Simulation summary

Calculations on MgNiO$_2$ in P4/nmm with r2SCAN+U yield a B$_0$ of 188 GPa.
With r2SCAN, we obtain for Ta$_3$BC$_2$ in P-3m1 a density of 14.01 g/cm³, a decomposition energy ΔE$_d$ (compound minus competing phases) of 67 meV per atom, a cohesive energy of the solid of 8.23 eV atom⁻¹ and a density of states at the Fermi level of 0.30 per eV per atom.